When Ba2 O6 Po1 Ti1 (No. 225) is calculated with DFT (r2SCAN), the closest Ti–O contact distance is 1.97 Å, the closest Po–O contact distance is 2.22 Å and the closest Ba–O contact distance is 2.97 Å. We ran DFT (r2SCAN) on LaCuP (P63/mmc) and found that its closest Cu–P contact distance is 2.32 Å and its closest La–Cu contact distance is 3.16 Å. When Bi1 Cs1 Sn1 (No. 186) is calculated with r²SCAN+rVV10, the closest Sn–Bi contact distance is 3.00 Å and the closest Cs–Bi contact distance is 3.83 Å. When As2 Co1 O10 Te2 (No. 2) is calculated with r²SCAN+U, the closest As–O contact distance is 1.75 Å, the closest Te–O contact distance is 1.93 Å and the closest Co–O contact distance is 2.00 Å. When O7 Ti2 V2 (No. 1) is calculated with r²SCAN+U, the closest V–O contact distance is 1.78 Å and the closest Ti–O contact distance is 1.80 Å. When Hf1 In1 Y1 (No. 129) is calculated with DFT (r2SCAN), the closest Hf–In contact distance is 3.07 Å and the closest Y–In contact distance is 3.16 Å. We ran r²SCAN+rVV10 on C15H15Cl2N5OPd (No. 2) and found that its closest N–H contact distance is 1.02 Å, its closest C–H contact distance is 1.08 Å, its closest C–N contact distance is 1.15 Å, its closest C–O contact distance is 1.22 Å, its closest Pd–N contact distance is 2.01 Å and its closest Pd–Cl contact distance is 2.30 Å. When C1 Sc3 Se2 (No. 12) is calculated with DFT (r2SCAN), the closest Sc–C contact distance is 2.37 Å and the closest Sc–Se contact distance is 2.62 Å. When Cd1 Ga1 I1 O6 (No. 163) is calculated with DFT (r2SCAN), the closest I–O contact distance is 1.89 Å, the closest Ga–O contact distance is 1.98 Å and the closest Cd–O contact distance is 2.32 Å. We ran DFT (r2SCAN) on Pt7 Rh5 (No. 12) and found that its nearest-neighbour Pt–Pt distance is 2.72 Å and its closest Rh–Pt contact distance is 2.73 Å. We ran DFT (r2SCAN) on La2 Ni4 P3 Zn1 (No. 115) and found that its closest Ni–P contact distance is 2.34 Å, its closest Ni–Zn contact distance is 2.35 Å and its closest La–Ni contact distance is 3.07 Å. We ran r²SCAN+U on Ba1 Mn2 O11 Ru4 (No. 15) and found that its closest Mn–O contact distance is 1.94 Å, its closest Ru–O contact distance is 1.96 Å and its closest Ba–O contact distance is 2.83 Å. We ran DFT (r2SCAN) on Ir9 Ni1 V2 (No. 123) and found that its closest V–Ir contact distance is 2.62 Å, its nearest-neighbour Ir–Ir distance is 2.67 Å and its closest Ni–Ir contact distance is 2.69 Å. We ran DFT (r2SCAN) on DyYO2(CN2) (P3m1) and found that its closest C–N contact distance is 1.23 Å, its closest Dy–O contact distance is 2.22 Å and its closest Y–O contact distance is 2.23 Å. When Mn1 S4 Sb2 (No. 12) is calculated with r²SCAN+rVV10, the closest Sb–S contact distance is 2.48 Å and the closest Mn–S contact distance is 2.54 Å. We ran r²SCAN+rVV10 on K1 Li1 Pu2 Te4 (No. 63) and found that its closest Li–Te contact distance is 2.71 Å, its closest Pu–Te contact distance is 3.13 Å and its closest K–Te contact distance is 3.48 Å. When Ca3 Ge2 Ni6 (No. 229) is calculated with DFT (r2SCAN), the closest Ni–Ge contact distance is 2.42 Å and the closest Ca–Ni contact distance is 2.83 Å. When O4 Pm1 Rb2 Tb1 (No. 10) is calculated with DFT (r2SCAN), the closest Tb–O contact distance is 2.33 Å, the closest Pm–O contact distance is 2.38 Å and the closest Rb–O contact distance is 2.91 Å. We ran DFT (r2SCAN) on Nb1 Rh2 Ti5 (No. 139) and found that its closest Ti–Nb contact distance is 2.73 Å, its closest Ti–Rh contact distance is 2.73 Å and its nearest-neighbour Ti–Ti distance is 2.73 Å. We ran r²SCAN+U+rVV10 on Cl6 K1 Mn1 Tl2 (No. 2) and found that its closest Mn–Cl contact distance is 2.29 Å, its closest K–Cl contact distance is 3.00 Å and its closest Tl–Cl contact distance is 3.03 Å. When K2MgSnCl6 (P21/c) is calculated with r²SCAN+rVV10, the closest Mg–Cl contact distance is 2.50 Å, the closest Sn–Cl contact distance is 2.81 Å and the closest K–Cl contact distance is 3.09 Å. We ran DFT (r2SCAN) on Ir1 Ru1 Sn1 Zn1 (No. 216) and found that its closest Ir–Zn contact distance is 2.69 Å, its closest Ru–Sn contact distance is 2.69 Å and its closest Ru–Zn contact distance is 2.69 Å. When Rh4Cu2B3 (Amm2) is calculated with DFT (r2SCAN), the closest Rh–B contact distance is 2.08 Å and the nearest-neighbour Cu–Cu distance is 2.44 Å. We ran r²SCAN+rVV10 on Sb2 Sr2 Zn1 (No. 36) and found that its closest Zn–Sb contact distance is 2.74 Å and its closest Sr–Sb contact distance is 3.22 Å.